FeCoPd2 (space group Pmmm); DFT-PBE; electronic density of states near the Fermi level (within about 0.2 eV) 0.981 states/eV per atom; average electron speed at the Fermi level 2.809 10⁵ m/s; DOS spin polarization near E_F -70.98 %; maximum spin magnetic moment on a single atom 3.054 Bohr magnetons
LiMnAs (space group P4/nmm), (100) surface, 7.6 Å film; DFT (LDA) (remark: not the ground state); electronic density of states near the Fermi level (within about 0.2 eV) 0.617 states/eV per atom; DOS spin polarization near E_F -37.95 %; maximum spin magnetic moment on a single atom 2.843 Bohr magnetons
Ni2GeSi (space group Pmc21); DFT-PBEsol; electronic density of states near the Fermi level (within about 0.2 eV) 0.280 states/eV per atom
aluminum diboride (space group P6/mmm); rev-vdW-DF2; electronic density of states near the Fermi level (within about 0.2 eV) 0.124 states/eV per atom
ZrTa2C3 (space group Immm); DFT-PBE; electronic density of states near the Fermi level (within about 0.2 eV) 0.295 states/eV per atom
Li2BaSi (space group Pmmn); DFT-PBE; electronic density of states near the Fermi level (within about 0.2 eV) 0.118 states/eV per atom
(110) RePtS2Te2 surface (space group Imm2), 5.1 Å thick film; DFT-PBEsol (remark: doubtful); electronic density of states near the Fermi level (within about 0.2 eV) 0.305 states/eV per atom
(101) C16 Zr2Ni surface, 8.2 Å thick film; DFT-PBE; electronic density of states near the Fermi level (within about 0.2 eV) 1.277 states/eV per atom